| Crystal | Case | Method | Remark | Result |
|---|---|---|---|---|
| Al(CH$_{3}$)Br$_{2}$(ads) → AlBr$_{2}$(ads) + CH$_{3}$(ads) on Mo(111) | - | harmonic transition-state theory on r²SCAN+rVV10//rev-vdW-DF2 | the same calculation in rev-vdW-DF2 missed its lab check on barriers | log10(k$_{f}$/s⁻¹) at 200 °C 6.7; log10(k$_{f}$/s⁻¹) at 300 °C 7.7; log10(k$_{f}$/s⁻¹) at 400 °C 8.4; lg(k$_{rev}$/s⁻¹) at 300 °C, site-normalised, unit coverages 8.1; log10 of the reaction probability per gas-surface collision at 300 °C 0.0 |
| dissociation of Ru(acac)2* into Ru(acac)* and acac* on the Ru(10-15) surface | acac: acetylacetonate | harmonic transition-state theory on r²SCAN+rVV10//rev-vdW-DF2 | the same calculation in rev-vdW-DF2 missed its lab check on barriers; the barrier may be too low, as DFT didn't follow the whole path | log10(k$_{f}$/s⁻¹) at 200 °C 8.6; log10(k$_{f}$/s⁻¹) at 300 °C 9.2; log10(k$_{f}$/s⁻¹) at 400 °C 9.7; lg(k$_{rev}$/s⁻¹) at 300 °C, site-normalised, unit coverages 3.9 |
| BH$_{2}$Cl* → BHCl* + H* on Rh(111) | - | harmonic transition-state theory on r²SCAN+rVV10//rev-vdW-DF2 | the same calculation in rev-vdW-DF2 missed its lab check on barriers; no saddle was found on the path; the slab's lower magnetic state isn't used; further bonds break past the saddle | log10(k$_{f}$/s⁻¹) at 200 °C 9.8; log10(k$_{f}$/s⁻¹) at 300 °C 10.5; log10(k$_{f}$/s⁻¹) at 400 °C 11.0; log10 of the reaction probability per gas-surface collision at 300 °C 0.0 |